Computed values

La3BiO3 (C2/m) by HISS → calculated band gap 1.2 eV
half-Heusler LiInGe by r2SCAN+D3(BJ) (remark: doubtful: so small a gap may close between the k-points) → calculated band gap 0.0 eV
Cd3Se2Te (P3m1) by PBE0 → calculated band gap 1.6 eV
AgMg$_2$GaSe$_4$ (I-42m) by HSE → calculated band gap 2.5 eV
Na2BeGeSe3S (P1), -0.75% biaxial strain in the (001) plane by HLE17 → calculated band gap 2.6 eV
MgZnMo2N4 (P-3m1) by r²SCAN → calculated band gap 0.9 eV
FeP (I41md) by TASK → calculated band gap 0.0 eV
Sr2Au2BiSb (P-4m2) by r2SCAN+SOC → calculated band gap 0.0 eV
In6TeS5 (Cm) by GW (G0W0@r2SCAN) → calculated band gap 1.7 eV
trititanium aluminide (Ti$_3$Al) (I4/mmm) by PBEsol+DMFT → calculated band gap 0.0 eV; vs experimental value: Ti3Al (P63/mmc): band gap = 0 eV (metallic, no gap)
Ag8SF6 (R-3) by B3LYP+SOC → calculated band gap 1.5 eV
PbCd$_3$S$_4$ (I-42m) by MS1 → calculated band gap 1.8 eV
CuSbS$_4$ (C2/c) by HISS → calculated band gap 1.9 eV
La$_2$NiP$_2$ (I4/mmm), biaxial ε$_∥$ = +3%, (100) plane by GGA-PBEsol → calculated band gap 0.0 eV
Fr2NbSeCl5 (I4mm) by r²SCAN → calculated band gap 1.9 eV
Zr$_2$AuAl$_2$ (P4/mbm) by HSE → calculated band gap 0.0 eV
LaSeCl (Pnma) by HSE → calculated band gap 2.2 eV
Rb$_2$KTlI$_4$ (P2/m), +2.4% uniaxial deformation along [100], cell otherwise fixed by HSE → calculated band gap 4.3 eV
ordered HgPbS$_{0.5}$Se$_{0.5}$Te (Cmm2) by HSE → calculated band gap 0.5 eV
L12 PtNi$_3$, +2% biaxial strain parallel to (110), zero out-of-plane strain by WC → calculated band gap 0.0 eV
Ga5AlP2Sb4 (P3m1) by r²SCAN → calculated band gap 0.0 eV
θ-alumina by DD-r2SCANH → calculated band gap 8.4 eV; vs experimental value: band gap = 7.4 eV (θ)
Cd5S2Se3 (R3m) by vdW-DF-cx → calculated band gap 0.5 eV
LiBaSH (P4/nmm) by r²SCAN → calculated band gap 2.6 eV
Mn$_3$Co$_4$Ge (I4/mmm), biaxial ε$_∥$ = -0.8%, (100) plane by PBEsol+DMFT → calculated band gap 0.0 eV
ordered CaMgSe$_{0.25}$S$_{0.25}$Te$_{1.5}$ (Pm) by r²SCAN → calculated band gap 2.4 eV
CoCu$_5$ (Cmmm) by vdW-DF2 → calculated band gap 0.0 eV
iodine monobromide (IBr) (Cmcm) by RS-DDH+SOC → calculated band gap 2.9 eV
ZrRuSb (F-43m) by vdW-DF2 → calculated band gap 0.0 eV
HfNF (R-3m) by r²SCAN → calculated band gap 2.9 eV
LaRh (P2$_1$/m) by HSE → calculated band gap 0.0 eV
Mg$_6$CuAl (Amm2) by HSE → calculated band gap 0.0 eV